First-principles data

compound & symmetry & system & theory & remark & smallest-magnitude principal value of the ²⁷Al hyperfine tensor [MHz] & intermediate-magnitude principal component of A(²⁷Al) [MHz] & principal ²⁷Al hyperfine coupling of largest magnitude [MHz] \\
\hline
wurtzite AlN & P63mc & Ge on Al's site next to Li on Al's site, charge +1, spin 1, about C1 symmetry, nucleus: Al with 4 N at 1.87 to 1.90 Å, 4.62 Å from the atom with the most spin & HSE06 & the ground state is unsure; the isotropic part lacks core polarization & -12.0 & -13.4 & -13.7 \\
alpha-alumina & R-3c & Mg_Al-Zn_Al complex, charge -1, spin 1/2, about C1 symmetry, nucleus: Al with 6 O at 1.86 to 1.97 Å, 1.86 Å from the atom with the most spin & HSE06 & HSE06, which gave the structure, may spread the hole too far; the isotropic part lacks core polarization & -13.6 & -15.9 & -16.3 \\